Simulation summary

When the barium calcium tin oxide BaCaSn2O6 (space group P4/mmm, tetragonal) is calculated with DFT-PBE (remark: doubtful), the hole effective mass mh* harmonically averaged over directions is 1.924 m_e.
When LiCu3Ru2S6 (space group C2/m) is calculated with rev-vdW-DF2, the ΔHf is -0.4 eV per atom.